DFT results

crystal; space group; case; theory; result
Pd₂₅Ge₉ (0001); #147; outermost layer 3 Pd, subsurface Ge and, on the other side, outermost layer 3 Pd, subsurface 2 Pd; r²SCAN; "γ_avg 1.47 J/m²; half the trace of the mean surface stress tensor (tensile positive) 2.8 N/m"
TiIrPtAl (1 0 1); #119; outermost layer Ti, subsurface Ir and, on the other side, outermost layer Pt, subsurface Al; r²SCAN; "γ_avg 2.36 J/m²; half the trace of the mean surface stress tensor (tensile positive) 3.5 N/m"
Zn₂SnGeAs₄ (1 1 0); #82; outermost layer As, subsurface ZnGe and, on the other side, outermost layer ZnSnAs₂, subsurface As; r²SCAN; "γ_avg 0.68 J/m²; half the trace of the mean surface stress tensor (tensile positive) 0.6 N/m"
Ruddlesden-Popper SrLa₂Al₂O₇ (1 0 1); #139; outermost layer AlO, subsurface O and, on the other side, outermost layer O, subsurface La; r²SCAN; "γ_avg 1.42 J/m²; half the trace of the mean surface stress tensor (tensile positive) 2.3 N/m"
Y₄RhAl (1 1 0); #216; outermost layer 4 Y, subsurface Y and, on the other side, outermost layer Al, subsurface Y₆Rh₂Al₂; r²SCAN; "γ_avg 1.27 J/m²; half the trace of the mean surface stress tensor (tensile positive) 0.8 N/m"
Ca₂AuSi₂ (0 0 1); #12; outermost layer CaSi, subsurface CaSi and, on the other side, outermost layer Au, subsurface Ca; r²SCAN; "γ_avg 0.91 J/m²; half the trace of the mean surface stress tensor (tensile positive) 0.3 N/m"
PuNi₅ (0001); #191; outermost layer PuNi₂, subsurface 3 Ni and, on the other side, outermost layer 3 Ni, subsurface PuNi₂; r²SCAN; "γ_avg 2.25 J/m²; half the trace of the mean surface stress tensor (tensile positive) 1.3 N/m"
BaMgInAl₂ (0 0 1); #44; outermost layer In, subsurface MgAl and, on the other side, outermost layer Ba, subsurface Al; r²SCAN; "γ_avg 0.94 J/m²; half the trace of the mean surface stress tensor (tensile positive) 0.5 N/m"
CaPdPtGe₂ (1 0 1); #129; outermost layer PdGe, subsurface PtGe and, on the other side, outermost layer 2 Ca, subsurface PdGe; r²SCAN; "γ_avg 1.04 J/m²; half the trace of the mean surface stress tensor (tensile positive) 0.9 N/m"
La₃Ga₅TaO₁₄ (11-21); #150; outermost layer a half-occupied layer of O, subsurface O; r²SCAN; "γ_avg 0.70 J/m²; half the trace of the mean surface stress tensor (tensile positive) 1.7 N/m"
CoPd7; I4/mmm; (101) surface, ending in Pd over Pd, Pd, Pd, Pd, Pd and Co and, on the other side, ending in Pd over Co; r²SCAN; "γ_avg 1.87 J/m²; half the trace of the mean surface stress tensor (tensile positive) 2.0 N/m"
Co2Ni3Cu; P4/mmm; (001) surface, ending in Cu over Ni and, on the other side, ending in Ni over Co; r²SCAN; "γ_avg 2.05 J/m²; half the trace of the mean surface stress tensor (tensile positive) 1.7 N/m"
YNiGa; Pnma; (100) surface, ending in Ga over Ni and, on the other side, ending in Y over Y; r²SCAN; "γ_avg 1.52 J/m²; half the trace of the mean surface stress tensor (tensile positive) 1.0 N/m"
Ti₆PdSb (1 1 0); #200; outermost layer a half-occupied layer of PdSb, subsurface 2 Ti; r²SCAN; "γ_avg 1.92 J/m²; half the trace of the mean surface stress tensor (tensile positive) 1.9 N/m"
Bi₃PdO₇ (1 1 1); #20; outermost layer O, subsurface O and Pd and, on the other side, outermost layer O, subsurface Bi; r²SCAN; "γ_avg 0.55 J/m²; half the trace of the mean surface stress tensor (tensile positive) 0.6 N/m"
Ca₃YSe₄ (0 1 0); #65; outermost layer Ca₂Se₂, subsurface CaYSe₂ and, on the other side, outermost layer CaYSe₂, subsurface Ca₂Se₂; r²SCAN+rVV10; "γ_avg 0.64 J/m²; half the trace of the mean surface stress tensor (tensile positive) 1.0 N/m"
CaCuAuSi2; I-4m2; (001) surface, ending in half a plane of Ca over Si; r²SCAN; "γ_avg 1.52 J/m²; half the trace of the mean surface stress tensor (tensile positive) 0.6 N/m"
YbNi₂Ge₂ (1 0 1); #139; outermost layer Yb, subsurface Ni and, on the other side, outermost layer Ni, subsurface Ge; r²SCAN; "γ_avg 1.48 J/m²; half the trace of the mean surface stress tensor (tensile positive) 0.5 N/m"
ScCo2RuC; P4/mmm; (101) surface, ending in ScCoC over CoRu and, on the other side, ending in CoRu over ScCoC; r²SCAN; "γ_avg 2.68 J/m²; half the trace of the mean surface stress tensor (tensile positive) 2.8 N/m"
LaCo₅P₃ (0 0 1); #63; outermost layer Co, subsurface Co and P and, on the other side, outermost layer LaP, subsurface Co; r²SCAN; "γ_avg 1.79 J/m²; half the trace of the mean surface stress tensor (tensile positive) 0.1 N/m"
Sc₃ZrAl₈ (10-11); #160; outermost layer a half-occupied layer of Al, subsurface Sc, 3 Al, Sc, Al and Zr and, on the other side, outermost layer a half-occupied layer of Al, subsurface Sc, 3 Al and Zr; r²SCAN; "γ_avg 1.55 J/m²; half the trace of the mean surface stress tensor (tensile positive) 1.6 N/m"
CaPtAs (1 1 6); #109; outermost layer As, subsurface Ca and, on the other side, outermost layer Pt, subsurface Ca; r²SCAN; "γ_avg 0.85 J/m²; half the trace of the mean surface stress tensor (tensile positive) 0.4 N/m"
YAgSi (11-21); #189; outermost layer AgSi, subsurface Y and, on the other side, outermost layer 2 Si, subsurface 2 Y; r²SCAN; "γ_avg 1.28 J/m²; half the trace of the mean surface stress tensor (tensile positive) 1.0 N/m"
strontium bismuth tantalate (SrBi₂Ta₂O₉); #41; (0 1 0) facet, outermost layer SrO, subsurface 2 O and, on the other side, outermost layer 2 O, subsurface Ta; r²SCAN; "γ_avg 1.27 J/m²; E − E_VBM of occupied surface states 1.32 eV; energy separation of unfilled surface states below the conduction-band bottom 0.16 eV; half the trace of the mean surface stress tensor (tensile positive) 3.5 N/m"